Calculated properties

SOGGA run on PtIn4 (space group Pm-3m), fixed CoIn4 cell finished: D(E) averaged from about 0.2 eV below to about 0.2 eV above EF = 0.425 states/eV per atom
PBEsol run on MoTi3N4 (space group Pmmm) finished: V/N = 9.4 Å³/atom
PBEsol+DMFT run on NiZrF6 (space group Fm-3m), -0.75% biaxial strain in the (001) plane finished: largest lasting magnetic moment of any d shell in the paramagnetic regime = 1.929 Bohr magnetons, largest equal-time local magnetic moment of any d shell = 1.948 Bohr magnetons
PBEsol run on YRh2GaBC (space group Fmm2) (remark: doubtful: the cell and its end members may not have kept one structure) finished: formation energy referenced to the I4/mmm phases of YRh2B2C and YRh2Ga2C = -4.028 meV/atom
SevenNet-l3i5 (machine-learned potential) run on CaPdBi2O6 (space group R3) finished: lowest optical-branch frequency at the BZ center (negative for an imaginary mode) = 82.64 cm-1
sX-LDA run on ordered EuSe0.5Te0.5 (space group Pmmn) finished: total magnetic moment per atom = 3.50 μB/atom
PET-OMAD-S (machine-learned potential) run on RbTlHgS2 (space group P2/c) finished: incompressibility = 10 GPa
PBEsol+D3(BJ) run on MgGa2S2Te2 (space group C2) finished: formation energy = -0.67 eV per atom